First-principles data

SrMgSe2 [R-3m]; r²SCAN+SOC; electron effective mass 0.41 m₀
TiWC$_2$ [P31m], (10$\bar{1}$0) surface plane, 14.8 Å thick layer; r²SCAN; near-Fermi-level density of states (DOS, window half-width ≈ 0.2 eV) 0.391 states/eV per atom
ZrHf$_5$C$_6$ [P$\bar{3}$m1], neutral hydrogen interstitial (H$_{\mathrm{i}}$), 36-atom host supercell, chemical potentials taken from the elemental phases; GGA-PBEsol; energy of formation 0.57 eV
Zn$_3$Ir$_2$Ti$_3$ [P$\bar{6}$2m]; MACE-MPA-0 (machine-learned potential); average volume per atom 15.7 Å3/atom